DFT results

amorphous WO3 with 4.1 × 10¹⁴ OH/cm² (model of W native oxide), reaction O-[C3H9Si]* + HfCl4 → O-HfCl3* + [C3H9Si]Cl at a full inhibitor layer of (dimethylamino)trimethylsilane (bound by SiMe3(NMe2) + H* → SiC3H9* + C2H7N; 2.7 per nm²), less one molecule per cell,, 1.46 nm² cell; rev-vdW-DF2//r2SCAN+rVV10 (remark: not checked against measurements; one patch of a glass that a learned potential made); TS energy relative to separated reactants 1.05 eV; activation barrier from the adsorbed state 1.99 eV; reaction energy from the separated reactants to the adsorbed products -0.65 eV; overall energy change of reaction from isolated reactants to isolated products -0.25 eV
bare tungsten(110), reaction [C2H3O2]* + AlMe3 → Me* + [C2H3O2]AlMe2* (AlMe3 = trimethylaluminium) at a full inhibitor layer of acetic acid (bound by AcOH → C2H3O2* + ½ H2; 7.4 per nm²), less one molecule per cell,, 1.48 nm² cell; rev-vdW-DF2//r2SCAN+rVV10 (remark: not checked against measurements; from a constrained structure, not a true saddle); TS energy relative to separated reactants 2.51 eV; activation barrier from the adsorbed state 2.51 eV
amorphous Al2O3 with 7.2 OH/nm², reaction O-H* + MoO2Cl2 → O-MoO2Cl* + HCl at a full inhibitor layer of pivalic acid (bound by tBuCOOH + OH* → C5H9O2* + H2O; 3.6 per nm²), 1.11 nm² cell; rev-vdW-DF2//r2SCAN+rVV10 (remark: not checked against measurements; a higher saddle may lie on the way; from a constrained structure, not a true saddle; one patch of a glass that a learned potential made; the slab has a lower form; the true top may be higher); TS energy relative to separated reactants 2.53 eV; activation barrier from the adsorbed state 2.80 eV
amorphous SiO2 with 4.1 OH per nm², reaction O-H* + Ru(tmm)(CO)3 → O-Ru(CO)3(tmm·H)* (Ru(tmm)(CO)3 = tricarbonyl(trimethylenemethane)ruthenium) at a full inhibitor layer of (tert-butyl)(dimethylamino)dimethylsilane (bound by SiMe2(tBu)(NMe2) + H* → SiC6H15* + C2H7N; 2.1 per nm²), less one molecule per cell,, 1.45 nm² cell; r2SCAN+rVV10 (remark: not checked against measurements; from a constrained structure, not a true saddle; one patch of a glass that a learned potential made; the slab has a lower form); TS energy relative to separated reactants 0.52 eV; activation barrier from the adsorbed state 1.18 eV; inhibitor-induced shift in transition-state energy (inhibited minus uninhibited surface, each at its best site) 0.35 eV
bare TiN(100), reaction Ru(dmbd)(CO)3 → Ru(dmbd)(CO)2* + CO* (Ru(dmbd)(CO)3 = tricarbonyl(2,3-dimethylbutadiene)ruthenium) at a full inhibitor layer of aniline (bound by aniline → C6H6N* + ½ H2; 4.5 per nm²), less one molecule per cell,, 1.78 nm² cell; rev-vdW-DF2//r2SCAN+rVV10 (remark: not checked against measurements); TS energy relative to separated reactants 0.95 eV; activation barrier from the adsorbed state 1.21 eV; inhibitor-induced shift in transition-state energy (inhibited minus uninhibited surface, each at its best site) 1.51 eV; reaction energy from the separated reactants to the adsorbed products 0.89 eV
amorphous Si2N2O with 1.7 NH2, 3.4 OH and 3.4 NH per nm², reaction O-[C3H9Si]* + HfCl4 → O-HfCl3* + [C3H9Si]Cl at a full inhibitor layer of (dimethylamino)trimethylsilane (bound by SiMe3(NMe2) + H* → SiC3H9* + C2H7N; 2.5 per nm²), less one molecule per cell,, 1.18 nm² cell; HSE06-D3(BJ)//r2SCAN+rVV10 (remark: not checked against measurements; its edge-sharing tetrahedra may be unusually reactive; one patch of a glass that a learned potential made; the slab has a lower form); TS energy relative to separated reactants 0.45 eV; activation barrier from the adsorbed state 1.70 eV; reaction energy from the separated reactants to the adsorbed products -0.90 eV; overall energy change of reaction from isolated reactants to isolated products -0.38 eV
bare Ru(0001), reaction [C4H11O3P]* + Ru(chd)(CO)3 → [C4H11O3P]Ru(chd)(CO)2* + CO (Ru(chd)(CO)3 = tricarbonyl(1,3-cyclohexadiene)ruthenium) at a full inhibitor layer of butylphosphonic acid (bound by BuPO3H2 → PC4H10O3* + ½ H2; 5.7 per nm²), 1.57 nm² cell; rev-vdW-DF2//r2SCAN+rVV10 (remark: not checked against measurements; from a constrained structure, not a true saddle; the reference layer relaxed to a lower form); TS energy relative to separated reactants 7.51 eV; activation barrier from the adsorbed state 7.92 eV
bare Mo(110), reaction Ru(tmm)(CO)3 → Ru(tmm)(CO)2* + CO* (Ru(tmm)(CO)3 = tricarbonyl(trimethylenemethane)ruthenium) at a full inhibitor layer of butanal (bound by butanal → C4H7O* + ½ H2; 5.9 per nm²), less one molecule per cell,, 1.54 nm² cell; optB88-vdW//r2SCAN+rVV10 (remark: not checked against measurements; from a constrained structure, not a true saddle; the inhibitors move aside, over an unknown barrier; the top may be a constrained point on the way into the layer); TS energy relative to separated reactants 1.68 eV; inhibitor-induced shift in transition-state energy (inhibited minus uninhibited surface, each at its best site) 6.18 eV
clean C54-TiSi2(001), reaction Hf(NMe2)4 → C8H23HfN4* + H* (by C-H scission; Hf(NMe2)4 = tetrakis(dimethylamido)hafnium) at a full inhibitor layer of 3-hexyne (bound by hexyne → C6H9* + H*; 2.6 per nm²), less one molecule per cell,, 1.57 nm² cell; rev-vdW-DF2//r2SCAN+rVV10 (remark: not checked against measurements; from a constrained structure, not a true saddle; the slab has a lower form); TS energy relative to separated reactants -0.44 eV; activation barrier from the adsorbed state 1.20 eV; inhibitor-induced shift in transition-state energy (inhibited minus uninhibited surface, each at its best site) 1.81 eV
a-Si3N4 surface bearing 4.3 NH2 groups and 4.3 NH groups per nm², reaction Ru(tmm)(CO)3 → Ru(tmm)(CO)2* + CO (Ru(tmm)(CO)3 = tricarbonyl(trimethylenemethane)ruthenium) at a full inhibitor layer of trichloro(propyl)silane (bound by Si(nPr)Cl3 + H* → SiC3H7Cl2* + HCl; 2.6 per nm²), less one molecule per cell,, 1.16 nm² cell; HSE06-D3(BJ)//r2SCAN+rVV10 (remark: not checked against measurements; an unconfirmed saddle; its edge-sharing tetrahedra may be unusually reactive; one patch of a glass that a learned potential made; the slab has a lower form); TS energy relative to separated reactants 1.47 eV; activation barrier from the adsorbed state 2.01 eV; inhibitor-induced shift in transition-state energy (inhibited minus uninhibited surface, each at its best site) 0.63 eV
amorphous SiBCN containing 8 atomic percent hydrogen (modeled as Si28B24N54C8H10), reaction Si-C + NH3 → Si-NH2 + H-C of one molecule with one Si-C bond, at one 1.93 Å bond picked for a low transition state, with the attacked Si bonded to 3 N and 1 C, and the leaving C to 2 B and 2 Si at angles of 95°, 112° and 129° to the bond; rev-vdW-DF2 on r2SCAN+rVV10 geometries (remark: barely checked against measurements; the glass is a bond-switching model; this glass's gap and easiest reactions may be those of defects; probably about 0.2 eV too low, to judge by coupled cluster on molecules); energy of the activated complex relative to the free gas and the bare glass 0.65 eV; transition-state energy above the molecule's lowest state beside the bond 1.34 eV
hydroxylated monoclinic ZrO2(-111), with 4.5 bridging OH per nm², reaction HfCp2Me2 → Hf(C5H5)2Me* + Me* (HfCp2Me2 = bis(cyclopentadienyl)dimethylhafnium), 1.33 nm² cell; rev-vdW-DF2//r2SCAN+rVV10 (remark: r2SCAN+rVV10 missed its lab check on barriers; a lower path may exist); TS energy relative to separated reactants -0.28 eV
amorphous HfO2 with 6.7 OH/nm², reaction O-[C8H11O2Si]* + Hf(NMe2)4 → O-Hf(NMe2)3* + [C8H11O2Si]NMe2* (Hf(NMe2)4 = tetrakis(dimethylamido)hafnium) at a full inhibitor layer of trimethoxy(phenyl)silane (bound by SiPh(OMe)3 + H* → SiC8H11O2* + CH4O; 2.5 per nm²), less one molecule per cell,, 1.19 nm² cell; rev-vdW-DF2//r2SCAN+rVV10 (remark: not checked against measurements; an unconfirmed saddle; one patch of a glass that a learned potential made; the reference layer relaxed to a lower form); TS energy relative to separated reactants 0.67 eV; activation barrier from the adsorbed state 1.49 eV